Computed values

| Formula | Symmetry | Case | Method | Remark | Result | lab value |
|---|---|---|---|---|---|---|
| SrTeF$_6$ | Fdd2, No. 43 | - | DFT (r2SCAN) | - | volume 15.5 Å³/atom | - |
| scandium aluminum nitride Sc$_2$AlN$_3$ | P6$_3$/mmc, No. 194 | - | DFT (r2SCAN) | - | energy of formation -1.76 eV/atom | - |
| ScPd4Ga3 | R3 | - | revTPSS | - | energy of formation -0.82 eV/atom | - |
| Mo$_5$V$_2$NbLi$_4$N$_{12}$ | P321, No. 150 | - | DFT (r2SCAN) | - | largest atomic moment 0.61 μB; magnetisation 0.06 T; size of the spin polarisation at Fermi level 87 %; lead of parallel spins over the best other order 5 meV per magnetic atom | - |
| tantalum niobium oxide Ta$_2$NbO$_8$ | Cmm2, No. 35 | - | DFT (r2SCAN) | - | energy of formation -2.77 eV/atom | - |
| lithium nickel nitride Li$_5$NiN$_2$ | P$\bar{3}$m1, No. 164 | - | DFT (PBEsol) | - | energy of formation -0.38 eV/atom | - |
| cobalt titanium telluride CoTi$_2$Te$_5$ | P$\bar{1}$, No. 2 | - | r2SCAN+rVV10 | - | energy of formation -0.59 eV/atom | - |
| Si2O3NH | P21 | - | derived from the RPA on the volume (on r2SCAN's orbitals) | - | density by the RPA 2.34 g/cm³ | - |
| lead mercury fluoride PbHg$_2$F$_6$ | P321, No. 150 | - | DFT (r2SCAN) | - | bulk modulus 62 GPa | - |
| chalcopyrite SnMgSb$_2$ | - | - | r2SCAN+rVV10 | - | energy of formation -0.19 eV/atom | - |
| lanthanum iron nitride LaFeN$_2$ | I$\bar{4}$2d, No. 122 | - | hybrid DFT (HSE06) | - | calculated band gap 2.01 eV | - |
| manganese iron boride MnFeB$_2$ | Pmmn, No. 59 | - | DFT (PBEsol) | - | bulk modulus 289 GPa | - |
| magnesium hafnium boride Mg$_3$Hf$_5$B$_8$ | P$\bar{6}$m2, No. 187 | - | DFT (r2SCAN) | - | shear modulus 102.7 GPa; Young's modulus 247 GPa | - |
| K3NaCd2Bi2O | Immm | - | DFT (r2SCAN) | - | energy of formation -0.68 eV/atom | - |
| CsMn4AsTe3 | Amm2 | - | hybrid DFT (HSE06) | - | calculated band gap 2.06 eV | - |
| yttrium magnesium gallium oxide YMgGaO$_4$ | Pnma, No. 62 | - | DFT (r2SCAN) | - | volume 12.5 Å³/atom | - |
| Nb$_3$Zr$_6$C$_2$N$_7$ | P$\bar{6}$m2, No. 187 | - | DFT (r2SCAN) | - | net moment 0.00 μB/atom | - |
| intermetallic Sm$_2$Cr$_2$Co$_{15}$(11$\bar{2}$0) | R$\bar{3}$m, No. 166 | - | DFT (r2SCAN) | - | surface energy 2.20 J/m2 | - |
| Co$_2$TeO$_6$ | P$\bar{3}$1m, No. 162 | - | hybrid DFT (HSE06) | - | calculated least direct gap 4.33 eV | - |
| ZrSi$_2$O$_6$ | C2/c, No. 15 | - | DFT (r2SCAN) | - | volume 12.8 Å³/atom | - |
| Zr$_3$Sc$_3$Si$_2$P$_4$S$_{24}$Cl | P1, No. 1 | - | r2SCAN+rVV10 | - | bulk modulus 20 GPa | - |
| silver platinum selenide AgPtSe$_2$ | C2/m, No. 12 | - | r2SCAN+rVV10 | - | net moment 0.00 μB/atom | - |
| lanthanum cobalt aluminum oxide LaCo$_2$AlO$_5$ | P3, No. 143 | - | r2SCAN+U | - | largest atomic moment 2.44 μB; magnetisation 0.00 T; lead of parallel spins over the best other order -73 meV per magnetic atom | - |
| Cr3S4-type Co$_3$Se$_4$ | - | element: Se, hole: whole | r2SCAN, with a whole hole | may be 1 to 2 eV off in a magnet with no gap | first inflection of the Se K edge with a whole hole 12676.6 eV; first peak of the Se K edge with a whole hole 12677.8 eV; tallest peak of the Se K edge with a whole hole 12687.7 eV | - |
| titanium chromium germanide Ti$_4$Cr$_2$Ge$_5$ | Ibam, No. 72 | (210) surface | DFT (r2SCAN) | - | surface energy 1.75 J/m2 | - |
| MnInO$_5$B | P4bm, No. 100 | - | r2SCAN+U | - | energy of formation -1.91 eV/atom | - |
| intermetallic Y$_2$ScNi$_2$Bi$_5$ | P3m1, No. 156 | - | r2SCAN+rVV10 | - | density 8.92 g/cm³; energy above competing phases 34 meV/atom; cohesive energy 4.18 eV/atom; states at Fermi level 0.19 per eV per atom | - |
| Mn$_2$SiO$_6$ | C2/m, No. 12 | - | r2SCAN+U | - | largest atomic moment 2.59 μB; magnetisation 0.00 T; lead of parallel spins over the best other order -4 meV per magnetic atom | - |
| yttrium niobium oxide YNb$_3$O$_6$ | P6$_3$22, No. 182 | - | DFT (r2SCAN) | - | net moment 0.00 μB/atom | - |
| VMn | Pm-3m | - | DFT (r2SCAN) | - | shear modulus 83 GPa; Young's modulus 189 GPa | - |
| Ga2TiO4Se | Pnma | - | r2SCAN+U+rVV10 | - | energy of formation -2.23 eV/atom | - |
| inverse spinel Al$_2$NiO$_4$ | P4$_1$22, No. 91 | - | DFT (r2SCAN) | - | density 4.53 g/cm³; energy above competing phases -12 meV/atom; cohesive energy 6.02 eV/atom | Al2NiO4 (spinel, Fd-3m): density 4.51 g/cm³ (X-ray density) |